Calculated properties

PBEsol run on orthorhombic Co1 Fe1 Ni2 in Pmm2, biaxially strained by +2.4% in the (100) plane finished: net moment = 1.38 μB per atom
PBEsol run on rhombohedral C2 N3 Nb5 in R-3m, +2.4% biaxial (0001) strain at constant perpendicular cell length finished: density of states within about 0.2 eV of the Fermi level = 0.456 states/eV per atom, energy relative to the unstrained cell = 26.18 meV/atom, mean in-plane stress, positive in tension = 15.75 GPa